| Compound | Space group | Case | lab value | Functional | Remark | CBM effective mass [m₀] |
|---|---|---|---|---|---|---|
| Ba₂PbSnF₈ | P4mm, no. 99 | - | - | PBE+D3(BJ) | - | 0.64 |
| BaCaW₂O₈ | I-4, no. 82 | at 15 GPa | - | SCAN | - | 2.14 |
| InAl₃O₆ | Cm, no. 8 | on the lattice of InGa3O6 | - | PBEsol | - | 0.28 |
| InGaAlN₃ | P3m1, no. 156 | +0.75% biaxial strain in the (0001) plane | - | PBEsol | - | 0.14 |
| GaAl₂PAs₂ | Imm2, no. 44 | on the lattice of InAl2PAs2 | - | TPSS | - | 0.09 |
| SnGe7Se8 | Cm | +1.6% biaxial strain in the (001) plane | - | rVV10 | doubtful | 0.31 |
| Pb2ZrSnO6 | Pmm2 | -0.75% uniaxial strain along [100] | - | r²SCAN | - | 0.36 |
| HfZrSi₂O₈ | I-4m2, no. 119 | -0.5% biaxial strain in the (110) plane | - | PBE | doubtful | 2.01 |
| 2H-SiC | P63mc | +1.6% biaxial strain in the (10-10) plane, other dimensions held | unstrained SiC (phase not stated): electron mass = 0.6 m_e (mean value) | PBEsol | - | 0.36 |
| LiAuS₂ | Pnnm, no. 58 | - | - | mBJ | - | 0.84 |
| InGa₂AlO₆ | R3, no. 146 | -0.5% biaxial strain in the (0001) plane | - | PW91 | - | 0.23 |
| Sn₂S₃Se | Cm, no. 8 | at 1.5 GPa | - | r2SCAN+D3(BJ) | doubtful | 0.34 |
| ZrSiN₂O | Cc, no. 9 | - | - | PBE | - | 2.28 |
| BaPbHf₂O₆ | P4/mmm, no. 123 | +1.8% shear strain between [100] and [001] | - | PBEsol | doubtful | 0.84 |
| CaPbZr₂O₆ | P4mm, no. 99 | - | - | PBEsol | - | 0.49 |
| cesium calcium iodide | Pnma, no. 62 | on the lattice of RbCaI3 | - | revPBE | - | 0.73 |